Calculated properties

Compound & Symmetry & System & Theory & Remark & Result \\
\hline
Cd2Mg3ZnTe6 & P1 & - & GGA-PBEsol & - & static ε$_r$ 9.6 \\
monoclinic ordered TiSi$_{0.5}$Ge$_{0.5}$ & P2/m & - & GGA-PBEsol & - & cell volume per atom 14.8 Å3/atom \\
tetragonal CuWHf$_2$ & P4/mmm & on the lattice of Ti2WCu & GGA-PBEsol & - & electronic density of states near the Fermi level (within about 0.2 eV) 0.745 states/eV per atom; Fermi velocity averaged over the Fermi surface 4.660 10⁵ m/s \\
tetragonal ordered TaMo$_{0.5}$W$_{2.5}$ & P$\bar{4}$m2 & - & GGA-PBEsol & - & cell volume per atom 16.0 Å3/atom \\
tetragonal CuWTi & P4/nmm & - & LAK & - & electronic density of states near the Fermi level (within about 0.2 eV) 0.473 states/eV per atom \\
tetragonal CuCo$_2$Ti$_3$ & P4/mmm & - & PBEsol+DMFT & - & largest local d moment surviving at long times in the paramagnet 0.420 Bohr magnetons; largest instantaneous d-shell magnetic moment 1.654 Bohr magnetons; quasiparticle mass enhancement 1/Z 1.476 \\
orthorhombic BaGe$_2$O$_3$ & Imma & - & SevenNet-l3i5 (machine-learned potential) & - & incompressibility 34 GPa \\
tetragonal In$_3$SbSe$_2$ & I4/mmm & +2.4% uniaxial strain along [110] & GGA-PBEsol & - & electronic density of states near the Fermi level (within about 0.2 eV) 0.328 states/eV per atom; elastic strain energy 3.693 meV atom⁻¹; σ (uniaxial, tension positive) 1.905 GPa \\
monoclinic ZnCd$_5$Te$_3$SSe$_2$ & Cm & - & Stillinger-Weber (force field) & - & polycrystalline transverse sound velocity 2.136 km s⁻¹; θ$_D$ from elastic constants 230.0 K \\
tetragonal ZnBeGe$_2$As$_4$ & I$\bar{4}$ & - & HSE & - & cell volume per atom 21.2 Å3/atom \\
orthorhombic Cu$_3$SbTe$_2$S$_2$ & Cmm2 & - & SevenNet-0 (machine-learned potential) & doubtful: it relaxed to a cell whose proportions differ from the given one's by over 8% & cell volume per atom 24.0 Å3/atom \\
cubic RhRuHf$_2$ & Fm$\bar{3}$m & - & r²SCAN & - & cell volume per atom 16.9 Å3/atom \\
Sr3VPO8 & R3m & at 5 GPa & PBE0 & - & softest optical mode frequency at q = 0 (negative if unstable) -53.75 cm⁻¹ \\
trigonal ordered Hg$_{0.375}$Zn$_{0.625}$S$_{0.625}$Se$_{0.375}$ & P3m1 & +1.2% biaxial strain in the (0001) plane & PET-OMAD-S (machine-learned potential) & without LO-TO splitting & highest-frequency Γ mode without LO–TO splitting 319 cm⁻¹ \\
monoclinic BaTeF$_6$ & C2/m & - & GGA-PBEsol & doubtful & static ε$_r$ 8.4 \\
tetragonal CuBaSiGe$_2$ & I4mm & - & r²SCAN & - & resistivity ρ at 300 K 13.4 μΩ-cm \\